compound; space group; system; theory; remark; result
Hf2Zn3; Cmcm; -; r2SCAN; -; magnetic moment per atom 0.00 μ_B/atom
monoclinic Co₈Pt₃; C2/m; -; r2SCAN; -; "mass per unit volume 13.06 g/cc; energy above the lowest-energy combination of other phases 54 meV/atom; cohesion energy 5.05 eV atom⁻¹; D(E_F) 0.79 per eV per atom"
orthorhombic Zr₄ZnGa₃; Imm2; -; r2SCAN; -; "shear modulus 69 GPa; E-modulus 173 GPa"
3C-silicon carbide; -; -; r²SCAN+rVV10; -; magnetic moment per atom 0.00 μ_B/atom
Sr₃Sc₂Ge₃O₁₂ garnet; -; -; HSE06; -; calculated energy gap 5.26 eV
orthorhombic TaNiB; Cmcm; -; Ziman's formula (on r²SCAN's electron-phonon coupling, with PBEsol's spin-orbit correction); -; relative increase in electron-phonon resistivity with temperature at 300 K in r²SCAN (spin-orbit correction included, if any) 0.388 % per K
stronalsite (Na₂SrAl₄Si₄O₁₆); -; -; HSE06, on the structure from r²SCAN; -; high-frequency dielectric constant (HSE06) 2.40
Sr4BiI5; C2/m; -; HSE06; -; calculated energy gap 1.98 eV
HfTa2C3; Immm; -; Eliashberg theory (on r²SCAN's linear response, with PBEsol's spin-orbit correction); -; "Sommerfeld constant from r2SCAN with any spin-orbit coupling correction included 6.21 mJ/(mol K²); superconducting transition temperature from anisotropic Eliashberg theory in r2SCAN, including any correction for spin-orbit coupling 5.7 K; dimensionless e-ph coupling constant 0.68; isotropic Eliashberg T_c 5.6 K; spread of the SC gap Δ(k) over the FS (r2SCAN, incl. any SOC correction) 28 %; intrinsic London penetration depth from r²SCAN, with any correction for spin-orbit coupling 38 nm"
Pb6Se5; C2/m; (11-2) surface; r²SCAN+rVV10; -; work function φ 3.74 eV
orthorhombic VBO₄; C222₁; -; r2SCAN; -; "mass per unit volume 2.53 g/cc; energy above the lowest-energy combination of other phases 21 meV/atom; cohesion energy 6.19 eV atom⁻¹"
rhombohedral CdAl₄As₄Se; R3m; -; r²SCAN+rVV10; -; "shear modulus 36 GPa; E-modulus 93 GPa"
cubic NiCr₂Te₄; Fd3̄m; -; r2SCAN; -; magnetic moment per atom 0.71 μ_B/atom
orthorhombic Ca₅Sb₂Te₂; Cmce; -; r2SCAN; -; magnetic moment per atom 0.00 μ_B/atom
tetragonal In₂MoO₆; P4₂/mnm; -; phonons at Γ and the response to a field (r²SCAN); -; "static relative permittivity supplied to AMSET 39.1; effective polar optical phonon energy 74 meV"
Cd2SeS; P3m1; -; a model fitted to full electron-phonon transport (PBEsol, on bands fitted to HSE06's, with spin-orbit coupling); -; maximum p-type power factor (direction-averaged, from a model fitted to full matrix elements) 4.5 μW/(cm K²)
Heusler ScCu₂Ga; -; -; r2SCAN; -; "phonon-limited resistivity at 300 K along the most conductive direction (r2SCAN) 17.49 uOhm cm; phonon-limited mass resistivity at 300 K 121.8 μΩ cm g/cm³"
orthorhombic Mg₂HgTe₃; Imm2; temperature: 300; r2SCAN; -; lattice contribution to the c-axis thermal conductivity at 300 K from Boltzmann transport theory at the r2SCAN level 1.79 W/mK
Ta6Nb5Rh; Immm; (123) surface; PBEsol; -; specific surface energy 2.56 J/m2
monoclinic BaSn₃S₄; Pm; -; full matrix elements in PBEsol, on HSE06's bands; -; hole mobility μ_h (full matrix elements) 43 cm² V⁻¹ s⁻¹
(0001)-oriented rhombohedral K₂Sn₂O₃ surface; -; -; r²SCAN+rVV10; may be polar; specific surface energy 0.61 J/m2
hexagonal Ti₃V₂Ge₃; P6₃/mcm; -; r2SCAN; -; bulk modulus 145 GPa
trigonal tungsten sulfoselenide (WSeS); P3̄m1; -; strained cells' levels (r²SCAN, without spin-orbit coupling); -; deformation potential Ξ of the conduction band 2.5 eV
(100)-oriented tetragonal V₅Ge₂B surface; I4/mcm; -; r2SCAN; -; work function φ 4.62 eV